Formula & Space group & Theory & Remark & Result \\
\hline
Rb4KF5 & I4/m & r2SCAN & - & hole effective mass in the ab plane 28 m0; hole effective mass along c 2.3 m0 \\
SrAu4Sb & F-43m & r2SCAN & metallic, and in good metals electrons carry most of the heat & carrier thermal conductivity LσT at 300 K calculated with PBEsol 9.1 W/(m K); ratio of bulk to shear moduli (K/G) 4.76; longitudinal acoustic velocity 3.09 km/s; speed of sound (transverse waves) 1.25 km/s; mean sound speed 1.42 km/s; θ_D 151 K; κ_ph,min 0.40 W/(m K) \\
Y2MoCrC3 & Cm & r2SCAN & - & d_NN(Cr–C) 1.91 Å; d_NN(Mo–C) 2.02 Å; d_NN(Y–C) 2.45 Å \\
La2Te2S & Ibam & r2SCAN+rVV10 & - & V_zz at the S nucleus -2.24 ×10²¹ V/m²; η of the EFG at S 0.48; S NQCC (absolute value) 3.77 MHz; maximum sulfur nuclear quadrupole resonance (NQR) frequency 1.95 MHz \\
RaNbF6 & C2/m & r2SCAN & - & volume 16.0 Å³/atom \\
Ca2Co5Ge4 & Fmmm & r2SCAN & - & unscreened plasma frequency 2.20 eV; rms Fermi velocity ⟨v_F²⟩^(1/2) 3.04 ×10⁵ m/s; bulk resistivity × electron mean free path 34.9 ×10⁻¹⁶ Ω m²; lowest free-carrier plasma energy 1.22 eV; Drude plasma energy (maximum over directions) 3.31 eV; ρ × λ (best axis) 18.1 ×10⁻¹⁶ Ω m² \\
MgScGaS4 & Pnma & r2SCAN & - & d_NN(Ga–S) 2.24 Å; d_NN(Sc–S) 2.58 Å; d_NN(Mg–S) 2.59 Å \\
Bi4MnFe3O12 & P1 & r2SCAN+U & - & mean net atomic charge of Bi from Bader analysis 1.94 e; mean net atomic charge of Mn from Bader analysis 1.83 e; mean net atomic charge of Fe from Bader analysis 1.89 e; mean net atomic charge of O from Bader analysis -1.27 e \\
ThMgIr4 & F-43m & r2SCAN & - & number of 6d electrons per thorium atom in filled states 3.2; occupied Th 6d band center relative to the Fermi level -3.15 eV; number of 5f electrons per thorium atom in filled states 0.6; occupied Th 5f band center relative to the Fermi level -1.99 eV; number of 5d electrons per iridium atom in filled states 8.0; occupied Ir 5d band center relative to the Fermi level -2.90 eV \\
MgGaAs & C2 & r2SCAN & - & smallest gallium–gallium separation d_min 2.48 Å; d_NN(Ga–As) 2.56 Å; d_NN(Mg–As) 2.64 Å \\
MgVCo2 & P4/mmm & r2SCAN & - & formation energy -0.04 eV/atom \\
Ba2In2Ga & C2/m & r2SCAN & - & N(E_F) 0.54 per eV per atom \\
TmCr4Al8 & I4/mmm & r2SCAN & - & maximum ρλ over the transport axes 62.6 ×10⁻¹⁶ Ω m² \\
ScCmSe3 & Cmcm & r2SCAN & - & spacing between the uppermost valence band and the next one of like spin 0.21 eV \\
NaPuBr4 & C2/m & HSE06 & - & calculated minimum direct energy gap 3.43 eV \\
CaNb(BO3)2 & R-3 & r2SCAN & - & in-plane electron effective mass m*_ab 9.1 m0; electron effective mass along c 20 m0 \\